DFT results

Crystal  Space group  Theory  Volume [Å³ per atom]
YTh2N3  P-3m1  DFT-r2SCAN  16
MgZnO2  Pna21  DFT-HSE06  12
Ta5NbC3  P31m  DFT-r2SCAN  14
PbBrCl  Pnma  DFT-r2SCAN  28
BeIn4Se7  C2  DFT-r2SCAN  28
TaAu  P4/nmm  DFT-r2SCAN  18
LuTe2  P-3m1  r²SCAN+D4  33
Sc2SbTe  P63/mmc  DFT-r2SCAN  26